Computed values

HSE predicts that the neutral V_Y defect in YSc₂In₃N₆ (P4/mmm) (supercell of 48 atoms) has a calculated maximum gap around the Fermi energy of 1.527 eV, a calculated highest occupied to lowest unoccupied eigenvalue gap of 0.000 eV, a total magnetization of the cell of 1 μ_B and a maximum local spin moment of 0.113 μ_B.